## reaction Al(C2H5)3(g) + 1/3 [CuCl]3(g) → Cu(s) + Al(C2H5)2Cl(g) + 1/2 C2H4(g) + 1/2 C2H6(g)
optB88-vdW//rev-vdW-DF2 results
remark: this method missed its lab check, putting depositions too far uphill
electronic energy change of the reaction, ΔE: -1.36 eV
Gibbs reaction energy at 200 °C, all gases at 1 bar each: -1.72 eV
Gibbs reaction energy at 300 °C, all gases at 1 bar each: -1.79 eV
Gibbs reaction energy at 400 °C, all gases at 1 bar each: -1.87 eV